Tl2SrTe2 in R-3m by the study of doping limits (r²SCAN, against HSE06's band edges) → n-type doping limit below the conduction band minimum 1.01 eV, p-type dopability limit above the valence band edge -0.89 eV
NdTa2O6F in Imma by HSE06 (remark: 4f levels left out) → computed minimum direct energy gap 4.98 eV, computed fundamental gap including spin–orbit effects 4.66 eV